LDA run on Sr₂TiSnO₆ in P4/mmm, #123 (remark: doubtful) finished: conduction-band effective mass = 0.61 mₑ